hexagonal Y2Pd3Al in P63/mmc, No. 194 by r2SCAN meta-GGA => optical dielectric constant (real part, 633 nm) -4.9, ε″(633 nm) 22
tetragonal TaIrAl in I4mm, No. 107 by r2SCAN meta-GGA => optical dielectric constant (real part, 633 nm) 13, ε″(633 nm) 20